First-principles data

- AlSiTe (space group No. 166), [1-100], [0001] shear strain component = +3%: DFT-HSE06 calculated smallest direct gap 1.941 eV
- In4N2PAs (space group No. 82), +1.5% isotropic strain within the (001) plane: HSEsol calculated smallest direct gap 0.314 eV, energy relative to the unstrained cell 3.248 meV/atom, mean in-plane stress, positive in tension 1.750 GPa
- cubic spinel Ge3N4: DFT-r2SCAN calculated smallest direct gap 2.712 eV
- ordered Cs2S0.5Se0.5 (space group No. 166): ωB97X calculated smallest direct gap 6.881 eV